{"formula": "W adatom on Nb(100)", "xc": "RPBE", "remark": "the same calculation in r2SCAN+rVV10 missed its lab check on barriers", "adatom migration barrier for hopping in the most favourable direction [eV]": 1.390, "exchange-mechanism migration barrier of the adatom at the surface [eV]": 1.867}
{"formula": "layer of adsorbed C5H7O2 on an Ir(100) slab", "case": "1.86 nm² cell, acac: acetylacetonate", "xc": "optB88-vdW//rev-vdW-DF2", "remark": "not checked against measurements", "integral formation energy per adsorbate at 4.3 nm⁻² coverage, vs. CH4(g), H2O(g) and H2(g) [eV]": 4.54}
{"formula": "thermal (non-plasma) ALD of TiSi2 on the Si/Ti-terminated C54-TiSi2(131) surface (lattice axes a < b < c), TiBr4 first, then SiH2I2", "case": "doses: 10 Pa for 2 s then 100 Pa for 10 s, with 5 s purges", "xc": "a mean-field microkinetic model on RPBE//rev-vdW-DF2 (worse than guessing on published processes)", "remark": "this model missed its lab check; some by-products' volatility is assumed; no growth of TiSi2; that may be false, as this functional puts deposition too far uphill", "net Si deposition per ALD cycle at 100 °C [atoms/nm²]": 0.00, "net Ti deposition per ALD cycle at 100 °C [atoms/nm²]": 0.00, "net Si deposition per ALD cycle at 200 °C [atoms/nm²]": 0.00, "net Ti deposition per ALD cycle at 200 °C [atoms/nm²]": 0.00}
{"formula": "C diffusion along the Σ9 (114)[1-10] symmetric tilt grain boundary in fcc Cu", "xc": "RPBE", "remark": "the same calculation in r2SCAN missed its lab check", "excess energy of C on a substitutional site over the most favorable C configuration there [eV]": 0.68, "energy penalty for interstitial occupancy by C relative to its most stable state there [eV]": 0.00}
{"formula": "F-43m AlP with [S_P] = 1.5×10²¹ cm⁻³ (6.25% of P sites)", "case": "without spin-orbit coupling, periodic arrangement of neutral dopant atoms, undoped bulk r2SCAN cell dimensions", "xc": "TASK on r²SCAN geometries", "remark": "not checked against measurements", "EF relative to the CB edge (undoped host, rigid bands, equal number of added electrons) [eV]": 0.550, "rigid-band DOS at EF of the host at the same n-type carrier concentration [per eV per cm³]": 5.1e+21}
{"formula": "Ru2Al3", "sg": "I4/mmm", "case": "Ga migration by the vacancy mechanism, on Al's site, paired with a vacancy of Al", "xc": "r2SCAN meta-GGA", "remark": "this method missed its lab check; an upper bound", "activation energy of diffusion at a fixed vacancy concentration [eV]": 0.89}
{"formula": "aqueous-phase reaction between NH2OH and Si(OH)(GeH3)3 forming Si(OH)(GeH3)2(ONH2) and GeH4", "case": "1 M in pure H2O, no dissociation, no explicit solvent waters", "xc": "ωB97M-V/SMD//B3LYP-D4", "remark": "checked against only a few measurements", "change in Gibbs energy on reaction at 25 °C [kJ/mol]": -77.9, "reaction electronic energy [kJ/mol]": -72.9}
{"formula": "formation of [Ba(C6H5O7)(H2O)5]⁻ from [Ba(C6H6O7)(H2O)8] in aqueous solution with release of 3 H2O and one H⁺", "case": "ligand, in any protonation state: citrate", "xc": "PBE0-D3(BJ)/SMD//B3LYP-D4 with 12 explicit outer waters", "remark": "the same calculation in ωB97M-V/SMD missed its lab check; the method's mean absolute error on like measurements is 2.2 log units", "−log₁₀ Ka (T = 25 °C)": 1.9}
{"formula": "cubic BN (F-43m) doped with S on 1.56% of the N sites (1.3×10²¹ cm⁻³)", "case": "without spin-orbit coupling, periodic arrangement of neutral dopant atoms, undoped bulk r2SCAN cell dimensions", "xc": "r2SCAN meta-GGA", "remark": "not checked against measurements", "conduction band edge shift ΔEc on doping (lowest split level) [eV]": -0.173, "lowest-sublevel spectral weight of the split conduction band minimum (CBM) [%]": 33, "E(2nd-lowest split CBM level, doped) − E_CBM(undoped) [eV]": -0.127, "spectral weight of the first excited sublevel of the split conduction band minimum (CBM) [%]": 66}
{"formula": "amorphous phase of In-Ga-Zn-O with 2:1:3 cation stoichiometry", "case": "Zn atom (bonded to 3 O; to 4 O without the defect; 1.67 Å from the defect) at an O vacancy holding one H (charge -1; as H on metal; the missing O was bonded to 2 In and 2 Zn; nearest metals Zn at 1.7 Å, In at 1.8 Å, Zn at 2.0 Å, In at 2.4 Å and In at 3.5 Å)", "xc": "HSE06 on r²SCAN geometries", "remark": "such values missed their lab check; a learned potential made the glass; it may ionize in a larger cell; metals trap two of the electrons, and in HSE06 such forms are almost never as stable as charge +1", "⁶⁷Zn C_Q [MHz]": -13.9}
{"formula": "OsAl", "sg": "Pm-3m", "case": "vanadium diffusion by exchange with a vacancy, begun from V on an Os site and an Os vacancy, lowest pair configuration with V relocated to an Al site", "xc": "r2SCAN meta-GGA", "Bader atomic charge of vanadium in the transition-state configuration [e]": 1.11, "transition-state vanadium magnetic moment [Bohr magnetons]": 0, "relaxation volume ΔV_rel at the transition state [Å^3]": 5.8, "shortest V-Os interatomic distance at the saddle point [Å]": 2.35, "shortest V-Al interatomic distance at the saddle point [Å]": 2.73}
{"formula": "monoclinic HfO2(001) on amorphous SiO2", "case": "Hf atom (bonded to 6 O at 1.95 to 2.32 Å; 3.4 Å from the defect's centre; 1.4 Å into the monoclinic HfO2 from the interface) at an O vacancy with added 2 H (charge +4; 0.1 Å into the amorphous SiO2 from the interface) in a stack", "xc": "r²SCAN ΔSCF on HSE06 geometries", "remark": "atoms' shifts narrowly missed their lab check; one small model of the interface; the passivant doesn't stay bonded at the defect; a final state kept from drawing electrons into an empty level; the frozen core made Hf's shifts 21% too large in test molecules", "XPS binding-energy shift of Hf 4f from the same atom's defect-free value [eV]": 1.16}
{"formula": "m-phase HfO2(010) film between TiN(001) contacts", "case": "O atom (bonded to 3 Hf at 1.97 to 2.78 Å; 3.0 Å from the defect's centre; 4.5 Å into the monoclinic HfO2(010) from the electrode's outer plane) at interstitial O (4.1 Å into the monoclinic HfO2(010) from the electrode's outer plane) in a stack", "xc": "PBEsol ΔSCF on r²SCAN geometries", "remark": "atoms' shifts narrowly missed their lab check; one small model of the interface; the stack has a lower, rebuilt form; includes a wider rearrangement of the stack; atoms move off their sites; the oxide's binding energies are probably too high", "O 1s BE (vs. EF, calibrated to one measured line) [eV]": 530.67}
{"formula": "Hf0.5Zr0.5O2/SiO2 on Si(001)", "case": "Hf atom (bonded to 5 O at 1.91 to 2.21 Å and 1 H at 2.35 Å; bonded to the added H; 2.9 Å into the amorphous Hf0.5Zr0.5O2 from the SiO2/Hf0.5Zr0.5O2 interface nearest the channel's lower face) at interstitial H (charge -1; 4.7 Å into the amorphous Hf0.5Zr0.5O2 from the SiO2/Hf0.5Zr0.5O2 interface nearest the channel's lower face) in a stack", "xc": "HSE06 ΔSCF", "remark": "atoms' shifts narrowly missed their lab check; one small model of the interface; without the defect, a final state kept from drawing electrons into an empty level; a final state kept from drawing electrons into an empty level; the frozen core made Hf's shifts 21% too large in test molecules", "XPS binding-energy shift of Hf 4f from the same atom's defect-free value [eV]": -0.13}
{"formula": "Cu2Al3", "sg": "P-3m1", "case": "unsupported (0001) film with a thickness of 2 nm, made, 20-atomic-layer slab, Al-terminated on both sides, unrelaxed spacing of 0.95 Å to the subsurface Cu layer", "xc": "PBEsol on rescaled r²SCAN geometries", "remark": "this method missed its lab check on elements' work functions; run without spin, though it may be magnetic", "work function [eV]": 4.30}
{"formula": "amorphous indium-zinc oxide (1:3 In:Zn)", "case": "O atom (bonded to 1 In and 3 Zn; 3.13 Å from the defect) at an O vacancy (charge 0; the missing O was bonded to 2 In and 1 Zn; nearest metals Zn at 1.2 Å, In at 1.9 Å, In at 2.1 Å, Zn at 3.2 Å and Zn at 3.4 Å)", "xc": "HSE06 on r²SCAN geometries", "remark": "such values missed their lab check; a learned potential made the glass", "C_Q(¹⁷O) [MHz]": 2.32}